| Compound | Symmetry | System | Functional | Energy above rivals with all the Li removed [meV per atom] | Energy above rivals once emptied of Li [meV per atom] |
|---|---|---|---|---|---|
| LiMnO(SO4) | P-1 | element: Li | the removal of an element (r2SCAN+U, with a rival that only a learned potential relaxed), in part estimated by learned potentials | 84 | 84 |